First-principles data

crystal & system & method & remark & thermodynamic transition level (+1/-1) below E$_{C}$ (most favorable site per charge state, only hydride configurations at q = -1) [eV] & CTL (+1/-1) depth from the CBM, most stable site at each charge [eV] \\
\hline
interstitial hydrogen in amorphous InGaZnO$_{4}$ quenched at 3 K/ps & N = 168 atoms, sample 4 & DD-PBE0 & a learned potential made the glass; not checked against measurements & -0.53 & -0.36 \\